Simulation summary

Q: What does DD-PBE0 on HSE06 geometries give for a substitutional N impurity at the O site adjacent to an O monovacancy in magnesium monoxide (q = +2, S = 1/2, approximately C2 symmetry)?
A: The sum of Mg atomic spin populations is 0.05 electrons, the sum of N atomic spin populations is 0.81 electrons and the sum of O atomic spin populations is 0.13 electrons.